formula & space group & case & theory & result \\
\hline
CdZn$_{3}$O$_{4}$ & P$\bar{4}$3m & - & DFT-LDA & shear modulus (Hill average) 28.91 GPa; Young's modulus (Hill average) 81.53 GPa; elastic constant C11 168.4 GPa; elastic constant C12 142.7 GPa; elastic constant C44 49.26 GPa \\
HfMoC & P3m1 & - & PET-OMat-S (machine-learned potential) & shear modulus (Hill average) 82.67 GPa; Young's modulus (Hill average) 217.7 GPa; elastic constant C11 360.7 GPa; elastic constant C12 106.4 GPa; elastic constant C13 124.4 GPa; elastic constant C33 348.5 GPa \\
RbGeBr3 & Pm-3m & on the lattice of RbSnBr3 & DFT-LDA & shear modulus (Hill average) 9.21 GPa; Young's modulus (Hill average) 22.11 GPa; elastic constant C11 29.58 GPa; elastic constant C12 3.65 GPa; elastic constant C44 7.31 GPa \\
cubic strontium tin oxide & - & - & DFT-LDA & shear modulus (Hill average) 101.2 GPa; Young's modulus (Hill average) 252.4 GPa; elastic constant C11 339.5 GPa; elastic constant C12 79.32 GPa; elastic constant C44 85.56 GPa \\